First-principles data

layered lithium cobalt oxide by r²SCAN+U -> density ρ 5.10 g/cc, E_compound − E_competing phases -58 meV atom⁻¹ [experiment: density 5.01 g/cm³ (298 K)]